Simulation summary

formula & space group & case & theory & result \\
\hline
α-Al$_{2}$O$_{3}$ & R-3c & carbon–carbon defect pair (C$_{\mathrm{O}}$–C$_{\mathrm{O}}$), charge state +1, total spin 1/2, approximate point group C1 & PBEsol on HSE06 geometries & total net spin on aluminum atoms 0.25 electrons; total net spin on carbon atoms 0.59 electrons; total net spin on oxygen atoms 0.15 electrons \\
wurtzite AlN & P6$_{3}$mc & yttrium–nitrogen defect pair (Y$_{\mathrm{Al}}$–N$_{\mathrm{i}}$), charge state +2, total spin 1/2, approximate point group C1 & PBEsol on HSE06 geometries & total net spin on aluminum atoms 0.09 electrons; total net spin on nitrogen atoms 0.90 electrons; total net spin on yttrium atoms 0.01 electrons \\